First-principles data

RuPd₄Pt₁₅ (P4/mmm, tetragonal); DFT-r2SCAN; total magnetic moment per atom 0.00 μB/atom
Na₂TlHgCl₆ (R3, rhombohedral); r²SCAN+rVV10; total magnetic moment per atom 0.00 μB/atom
Sc₂Cr₄Al₃C₃ (C2/c, monoclinic); DFT-r2SCAN; total magnetic moment per atom 0.00 μB/atom
Cs₂KMgF₆ (Fm3̄m, cubic); DFT-r2SCAN; total magnetic moment per atom 0.00 μB/atom